When two MnP-type NiSi(010) electrodes joined by 12.3 F atoms per nm² (stack given from the bottom upwards, close-packed rows aligned) is calculated with r2SCAN (remark: this method missed its lab check; an idealized interface), the work of separation (at the weakest cut) is 0.26 J/m².

We ran r2SCAN+rVV10 on the reaction Ru(tmm)(CO)3 → C7H5O3Ru* + H* (by C-H scission; Ru(tmm)(CO)3 = tricarbonyl(trimethylenemethane)ruthenium) at a full inhibitor layer of aniline (bound by aniline → C6H6N* + ½ H2; 2.6 per nm²) on bare (110) face of molybdenum (1.54 nm² supercell) (remark: not checked against measurements; the inhibitors move aside, over an unknown barrier) and found that its transition-state energy (relative to the separated reactants) is 2.15 eV, its activation barrier (from the adsorbed state) is 2.69 eV, its shift of the transition-state energy by the inhibitor (inhibited less uninhibited surface, each at its best site) is 7.34 eV and its reaction energy (from the separated reactants to the adsorbed products) is 1.05 eV.

We ran RPBE//rev-vdW-DF2 on C2* on CO-precovered Ru(0001), 7.9 CO nm⁻² (surface cell area 1.02 nm²) (remark: the same calculation in rev-vdW-DF2 missed its lab check on clean surfaces) and found that its formation energy (against CH4(g) and H2(g)) is 4.62 eV and its change in adsorption energy from the clean surface (positive if weaker) is 1.03 eV.

We ran transition-state theory on r2SCAN+rVV10 on the reaction Ru(tmm)(CO)3 → Ru(tmm)(CO)2* + CO* (Ru(tmm)(CO)3 = tricarbonyl(trimethylenemethane)ruthenium) at a full inhibitor layer of ethanol (bound by EtOH → C2H5O* + ½ H2; 4.7 per nm²) on bare (111) face of copper (1.48 nm² slab cell, gas phase at 10 Pa) (remark: not checked against measurements; the inhibitors move aside, over an unknown barrier; the top may be a constrained point on the way into the layer; with estimated vibrations) and found that its Arrhenius activation energy of the reaction from the adsorbed state (250 °C) is 0.97 eV, its log10 of the prefactor of the reaction from the adsorbed state in s⁻¹ (250 °C) is 13.0, its log10 of the rate constant of the reaction from the adsorbed state in s⁻¹ (250 °C) is 3.7, its log10 of the reverse rate constant in s⁻¹ (250 °C) is 8.2 and its log10 of the forward rate per site in s⁻¹, ignoring the reverse reaction (250 °C) is -7.0.

We ran PBEsol + Boltzmann transport with a constant relaxation time on Mg3Pt2Al [Fd-3m] (r2SCAN structure) (remark: the same calculation in r2SCAN missed its lab check on Hall coefficients for a constant mean free path) and found that its ordinary weak-field Hall coefficient at 295 K (negative if electron-like) is -1.91 ×10⁻¹⁰ m³/C.

We ran HSE06 + Boltzmann transport with a constant mean free path on HfNi4As2 [P42/mnm] (r2SCAN-optimized geometry) (remark: not checked against measurements) and found that its transverse orbital magnetoresistance Δρ/ρ (averaged over three axes, with field times mean free path at 100 T nm) is 1.7 %, its transverse orbital magnetoresistance Δρ/ρ (averaged over three axes, with field times mean free path at 1000 T nm) is 36 %, its longitudinal orbital magnetoresistance Δρ/ρ (averaged over three axes, with field times mean free path at 100 T nm) is 0.64 % and its longitudinal orbital magnetoresistance Δρ/ρ (averaged over three axes, with field times mean free path at 1000 T nm) is 11 %.

We ran r2SCAN on Si-site B impurity at the Frank partial bounding an extrinsic stacking fault in Si [Fd-3m] (Burgers vector 1/3⟨111⟩, line along ⟨110⟩, fault plane (111), core structure: 5/7 ring, with every atom fourfold, one defect per 15.4 Å of line) (remark: this method missed its lab check; may be wrong, to judge by measurements) and found that its binding energy to the dislocation (positive if they attract, charge -1) is 0.71 eV.

When a palladium dopant on a tungsten site in 2H-WS2 is calculated with G0W0@r2SCAN + r2SCAN+rVV10 relaxation energies (remark: less sure for a partly filled d or f shell; not converged with the cell's size; not checked against measurements), the transition level above valence band (0/-1) is 0.67 eV.

We ran ωB97X-D3(BJ) on gaseous Mg(CF3)Cl (name: chloro(trifluoromethyl)magnesium) and found that its Mg-C distance is 2.129 Å, its Mg-Cl distance is 2.170 Å and its C-Mg-Cl angle is 180 degrees.

When the gas-phase reaction Se(OH) → Se + OH is calculated with CCSD(T)//PBE0-D3(BJ) (remark: not checked against measurements), the bond dissociation enthalpy at 298 K is 265.5 kJ/mol.

We ran r2SCAN on an In atom (bonded to 6 O; 3.87 Å from the defect) at interstitial H (charge -1; as H on metal; nearest metals Ga at 1.8 Å, Zn at 1.8 Å, Zn at 2.0 Å, Ga at 2.7 Å and In at 3.5 Å) in a-InGaZnO4 cooled at a rate of 270 × 10¹² K/s (remark: not checked against measurements; a learned potential made the glass; usually not the lowest form at this charge; without the cell's charged background, about 0.2 eV higher per unit of positive charge; with the core hole its sign may differ) and found that its initial-state In 1s binding-energy shift (relative to its element's mean in the defect-free film) is -0.19 eV and its initial-state In 1s binding-energy shift (relative to the same atom without the defect) is -0.10 eV.

We ran LAK on r2SCAN geometries on an O atom (bonded to 2 In and 2 Zn; 3.66 Å from the defect) at an O vacancy holding one H (charge +1; as H on metal; the missing O was bonded to 2 In and 2 Zn; nearest metals Zn at 2.0 Å, In at 2.3 Å, Zn at 2.4 Å, In at 2.5 Å and Zn at 2.9 Å) in non-crystalline In–Ga–Zn oxide with [In]:[Ga]:[Zn] = 5:1:6 (remark: such values missed their lab check; a learned potential made the glass) and found that its quadrupole coupling C_Q of ¹⁷O is 1.52 MHz.

We ran ωB97X-D3(BJ) on gaseous TeCl3⁻ (singlet, anion of: tellurium trichloride) and found that its Hirshfeld charge on the Te atom is 0.12 e, its least positive Hirshfeld charge on one Cl atom is -0.45 e and its most positive Hirshfeld charge on one Cl atom is -0.23 e.

We ran transition-state theory on r2SCAN+rVV10 on one HF molecule in amorphous SiO2 with one OH group to six Si (modelled as Si36O75H6) (remark: not checked against measurements; the glass is a bond-switching model; uncertain by an order of magnitude or more; a real film may be far more permeable; in some cells a lower path may be missing) and found that its log10 of the permeability in mol/(m s Pa) (dilute gas, 200 °C, median over 5 cells) is -15.3 and its log10 of the permeability in mol/(m s Pa) (dilute gas, 400 °C, median over 5 cells) is -15.3.

We ran rev-vdW-DF2//r2SCAN+rVV10 on the etch step *RhF2 + *F → RhF3(g) (the Rh is an adatom, and takes F from the terrace) on Rh(111) with 9.1×10¹⁴ F/cm² on its terrace (0.99 nm² surface cell) (remark: not checked against measurements; its electronic state is in doubt; r2SCAN+rVV10's magnetism here may be an artefact; the open-shell product is less sure) and found that its reaction energy (to the separated products) is 2.14 eV, its desorption energy of the gaseous product is 2.12 eV and its desorption energy of the gaseous product (from its lowest adsorbed form found) is 2.53 eV.

We ran r2SCAN on W interstitial in a-Ta75Si25 (relaxation started from the biggest holes in the network, averaged over sites) (remark: a learned potential made the glass) and found that its Bader charge of W (at the easiest hop's saddle) is -0.57 e, its Bader volume of W (at the easiest hop's saddle) is 18.9 Å³, its magnetic moment of W (at the easiest hop's saddle) is 0.0 μB and its distance from W to its nearest atom (at the easiest hop's saddle) is 2.48 Å.

When the reaction Ru(tmm)(CO)3 → Ru(tmm)(CO)2* + CO (Ru(tmm)(CO)3 = tricarbonyl(trimethylenemethane)ruthenium) on a-SiO2 (4.1 OH/nm²) (1.45 nm² supercell) is calculated with optB88-vdW//r2SCAN+rVV10 (remark: r2SCAN+rVV10 missed its lab check on barriers; one patch of a glass that a learned potential made; the saddle may be that of another motion; the slab has a lower form), the transition-state energy (relative to the separated reactants) is 0.71 eV.

We ran r2SCAN+rVV10 on CpH adsorbed on bare CoSi2(111), ending in a Si-Co-Si trilayer (coverage 0.91 per nm², intact) and found that its shortest bond from adsorbate C to surface Co is 2.19 Å, its shortest bond from adsorbate C to surface Si is 1.94 Å, its largest change in C-C bond length on adsorption is 0.153 Å and its largest change in C-H bond length on adsorption is 0.011 Å.

We ran r2SCAN on 4H-SiC (P63mc) with As on 1.56% of the C sites (7.6×10²⁰ cm⁻³) (periodic array of neutral dopants, site beside 4 Si (hexagonal), at the undoped r2SCAN lattice, site symmetry 3m) (remark: not checked against measurements; another form is close in energy, and other methods may prefer it) and found that its lattice strain along c if the cell were freed is 0.402 %, its lattice strain perpendicular to c if the cell were freed is 0.387 %, its linear lattice strain per dopant density is 5.18 Å³ and its computed change in the band gap from the dopants' lattice strain alone is 0.000 eV.

When a copper dopant on a silicon site in 4H-SiC (4H polytype, charge -1, spin 1, on the hexagonal site of Si, about C3v symmetry, nucleus: C with 3 Si at 1.84 to 1.85 Å and 1 Cu at 2.02 Å, 2.02 Å from the atom with the most spin, mean of 3 alike) is calculated with PBEsol on HSE06 geometries (remark: not fully relaxed), the isotropic ¹³C hyperfine coupling a is 20.9 MHz, the axial ¹³C hyperfine coupling b (A∥ = a + 2b) is 12.3 MHz and the net spin on the atom (in its Voronoi cell) is 0.287 electrons.

We ran HSE06-D3(BJ)//r2SCAN+rVV10 on the etch step SOCl2(g) → Cl (on 1 Si) + SOCl (on 1 N and 1 Si) (SOCl2 breaking its S-Cl bond) on clean β-Si3N4(0001) surface (1.50 nm² surface cell) (remark: not checked against measurements; the surface is metastable, as it has a lower form) and found that its reaction energy (from the separated reactants to the product) is -4.68 eV.

When copper interstitial at an intrinsic-type stacking fault with (111) fault plane in InSb [F-43m] (defect charge of +1) is calculated with PBEsol on rescaled r2SCAN geometries (VASP) (remark: not checked against measurements; a relaxation didn't converge; uncertain by about 0.005 eV from the potential step across the fault), the segregation energy (on the lowest site in the fault, negative if bound, from the side of the polar fault on which the guest's energy is lower) is -0.056 eV.

We ran r2SCAN-D4//ωB97X-D3(BJ) on the gas-phase dissociative ionization e⁻ + GaMe3(SMe2) → GaMe2(SMe2)⁺ + CH3 + 2 e⁻ (remark: not checked against measurements) and found that its thermochemical threshold energy at 0 K is 7.98 eV.

When the H-transfer step from adsorbed CH3CH2CH2 to the Co(0001) surface, CH3CH2CH2* → CH3CHCH2* + H* is calculated with rev-vdW-DF2 (remark: this method missed its lab check), the activation barrier from the adsorbed reactant is 0.15 eV.

When the F-loss channel forming WF3(OH)⁻ in DEA to gaseous WF4(OH) is calculated with ωB97M-V//ωB97X-D3(BJ) (remark: not checked against measurements), the thermochemical threshold energy at 0 K is 3.23 eV.

We ran r2SCAN-D4//ωB97X-D3(BJ) on the gas-phase dissociative ionization e⁻ + APTES → CH3CH2OSi(OCH2CH3)CH2CH2CH2NH2 + OEt⁺ (rearranged) + 2 e⁻ (parent molecule: (3-aminopropyl)triethoxysilane) (remark: not checked against measurements) and found that its thermochemical threshold energy at 0 K is 11.19 eV.

When the reaction SiH3CH3(g) → SiH2CH3* + H* (dissociative adsorption) at the two atoms of one dimer (bare Ge and bare Ge) on clean Si(001)-2×1, with its top layer of Ge (2.36 nm² cell) is calculated with r2SCAN+rVV10, the length of the new Si-Ge bond in the product is 2.38 Å and the length of the new H-Ge bond in the product is 1.54 Å.

When a ligand-exchange intermediate for WF6(g) + AlH(CH3)2(g) → WHF5(g) + Al(CH3)2F(g) (spin multiplicity 1, containing both the breaking and the forming bonds) is calculated with ωB97M-V//ωB97X-D3(BJ) (remark: not checked against measurements), the enthalpy at 298 K relative to the separated reactants is -88.6 kJ/mol.

When a single gas-phase pair of neutral Rb and Ba atoms (head-on approach along the lowest potential curve found, at the stated c.m. energy) is calculated with scalar-relativistic MP2 (remark: not checked against measurements; less sure, as one determinant describes the pair poorly), the distance of closest approach (at 3000 eV) is 0.4955 Å.

We ran HSE06 on interstitial hydrogen near the interface between amorphous Al2O3 and the underlying amorphous In3GaZn2O8 (depth of 5.8 Å in amorphous Al2O3 from interface 1, 1 O neighbor(s) in charge state +1, 2 Al neighbor(s) in charge state -1) (remark: one site in one model; one charge is only metastable; its depth differs with its charge; this method missed its lab check) and found that its transition level above valence band of amorphous In3GaZn2O8 (+1/0) is 5.20 eV, its transition level below conduction band of amorphous In3GaZn2O8 (+1/0) is -2.94 eV, its transition level above valence band of amorphous Al2O3 (+1/0) is 5.31 eV, its transition level below conduction band of amorphous Al2O3 (+1/0) is 0.12 eV, its transition level above valence band of amorphous In3GaZn2O8 (+1/-1) is 3.53 eV and its transition level below conduction band of amorphous In3GaZn2O8 (+1/-1) is -1.26 eV.

When the initial uptake of bis(ethylcyclopentadienyl)ruthenium after the inhibitor acetylacetone (enol) (100 Pa; a layer with a one-molecule gap in each cell wherever it stays) on Cu2O(100) with 5.6 bridging OH per nm² (a model of copper's native oxide) versus methylated amorphous SiO2 (a model of SiOCH), with 2.8 Si-CH3 and 1.4 OH per nm² (precursor at 10 Pa) is calculated with transition-state theory on HSE06-D3(BJ)//r2SCAN+rVV10 (no better than guessing on published processes) (remark: r2SCAN+rVV10 missed its lab check on sticking probabilities; first steps on ideal surfaces, not a film's selectivity; one patch of a glass that a learned potential made; the limits are for a further step that takes 1 s or no time; the slab may have a lower form; this approach missed its lab check on selectivity; uptake on SiOCH may be too high; uptake on oxidised Cu may be too low), the lower limit of log10 of the uptake rate on oxidised Cu over that on SiOCH (150 °C) is 8.2 and the upper limit of log10 of the uptake rate on oxidised Cu over that on SiOCH (150 °C) is 11.5.

We ran r2SCAN+rVV10 on gaseous Al(C2H5)3 and found that its dimerisation energy (per dimer, negative if bound) is -1.10 eV.